formula	space group	theory	volume [Å³/atom]
Ca2Pd2Cd	Immm	GGA-PBE	23.2
tetragonal TbNi2As2	I4/mmm	r²SCAN	15.9